Calculated properties

Crystal; Space group; Theory; Result
orthorhombic GeNb8; No. 69; r2SCAN; "imaginary part of the interband dielectric function at 3 eV 17; imaginary part of the interband dielectric function at 5 eV 15"
orthorhombic CaGa4Sc2; No. 71; r2SCAN; "average QTAIM atomic volume of Ca 14.0 Å³; average QTAIM atomic volume of Sc 13.2 Å³; average QTAIM atomic volume of Ga 26.3 Å³"
monoclinic ordered Rb1.5K0.5CeSe3; No. 12; r2SCAN+rVV10; b-axis electron effective mass 16 m0
tetragonal Al2PdPt4Y; No. 139; r2SCAN; "shear elastic modulus 76.1 GPa; E-modulus 200 GPa; Poisson's ratio 0.32; mass density 13.5 g/cm³; inverse volume compressibility 181 GPa; universal elastic anisotropy (AU) 0.12"
tetragonal Al2Au4Mn; No. 139; r2SCAN; "EFG Vzz (Mn) 0.73 ×10²¹ V/m²; asymmetry parameter η of the Mn EFG tensor 0.00; Mn NQCC (absolute value) 5.81 MHz; highest ν_NQR(Mn) 1.74 MHz; EFG Vzz (Al) 0.71 ×10²¹ V/m²; asymmetry parameter η of the Al EFG tensor 0.46"
tetragonal MnPd14Sn; No. 123; r2SCAN; "saturation magnetization 0.31 T; degree of spin polarisation at the Fermi energy -26 %"
tetragonal CdFeO8Pa2; No. 82; r2SCAN; "Cd 4d orbital occupancy per atom 9.9; Cd 4d-band center vs. VBM (occupied states) -6.47 eV; Fe 3d orbital occupancy per atom 5.7; Fe 3d-band center vs. VBM (occupied states) -3.86 eV; Pa 6d orbital occupancy per atom 1.5; Pa 6d-band center vs. VBM (occupied states) -3.47 eV"
Ta2Pd3Se8; Pbam; r2SCAN; electron effective mass m* 0.56 m0
monoclinic GePRb; No. 8; r2SCAN+rVV10; formation energy per atom -0.3 eV/atom
monoclinic CaF5La; No. 15; r2SCAN; "energy above the convex hull 142 meV per atom; energy of cohesion 5.74 eV/atom; mass density 4.60 g/cm³"
tetragonal AsCGeSc4; No. 107; r2SCAN; "Sc 3d orbital occupancy per atom 1.8; occupied Sc 3d band center relative to the Fermi level -2.80 eV; Ge 4s orbital occupancy per atom 1.5; occupied Ge 4s band center relative to the Fermi level -8.80 eV; Ge 4p orbital occupancy per atom 3.5; occupied Ge 4p band center relative to the Fermi level -2.44 eV"
Sr3Hf2TiO9; P-3m1; r2SCAN; K0 179 GPa
tetragonal Pd4VZn; No. 123; r2SCAN; "Pd–Zn nearest-neighbor distance 2.60 Å; V–Pd nearest-neighbor distance 2.67 Å"
tetragonal Au7In2MnSb2; No. 139; r2SCAN; "avg. Bader charge (Mn) 1.08 e; avg. Bader charge (Au) -0.50 e; avg. Bader charge (In) 0.70 e; avg. Bader charge (Sb) 0.51 e"
orthorhombic NbNiTi; No. 69; r2SCAN; "CIE 1976 lightness 82; CIELAB a* 2; CIELAB b* (+ yellow, − blue) 5; chroma (C*ab) 5"
tetragonal NiY5Zn4; No. 123; r2SCAN; "average QTAIM atomic volume of Y 17.2 Å³; average QTAIM atomic volume of Ni 25.1 Å³; average QTAIM atomic volume of Zn 27.0 Å³"
hexagonal Ge3In6La7Ni5; No. 174; r2SCAN; "single-crystal elastic constant C11 113 GPa; single-crystal elastic constant C12 47.9 GPa; single-crystal elastic constant C13 58.9 GPa; single-crystal elastic constant C33 109 GPa; single-crystal elastic constant C44 42.6 GPa"
tetragonal Pd9Y2Zr; No. 123; r2SCAN; ρ × λ (worst axis) 22.2 ×10⁻¹⁶ Ω m²
tetragonal La4N4OSr; No. 87; r2SCAN; "electron effective mass in the ab plane 0.55 m0; me* along c 0.44 m0"
Na2FeGeF6; P1; r2SCAN+U; "electron DOS effective mass 1.1 m0; Nc at room temperature 3.1e+19 per cm³; energy offset of the next same-spin conduction band 0.28 eV; mdh* 32 m0; effective valence band density of states (300 K) 4.5e+21 per cm³; separation of the two highest valence bands in the VBM spin channel 0.91 eV"
rhombohedral Cl6K3Sc; No. 148; r2SCAN+rVV10; "avg. Bader charge (K) 0.87 e; avg. Bader charge (Sc) 2.03 e; avg. Bader charge (Cl) -0.77 e"
monoclinic ordered BeBr0.5Cl1.5; No. 8; r2SCAN+rVV10; "average QTAIM atomic volume of Be 1.9 Å³; average QTAIM atomic volume of Br 37.5 Å³; average QTAIM atomic volume of Cl 32.2 Å³"
Rb2ThO3; C2/m; r2SCAN shifted to the HSE06 gap; "refractive index along c* at a wavelength of 589 nm 1.80; refractive index at 589 nm for light polarized along b 1.84; refractive index na at 589 nm 1.85"
C6H8Cl4N4Pt; C2/c; r2SCAN+rVV10; formation energy per atom -0.3 eV/atom